Computed values

- C10H10Br2N2Pd (C2/m): TPSS theoretical band gap 2.12 eV